At the MS-PBEl level, Nb2 Ti1 [P6_3/mmc] (remark: doubtful: the cell and its end members may not have kept one structure) shows an energy of mixing from Ti and Nb in the P6/mmm structure of 4.660 meV/atom.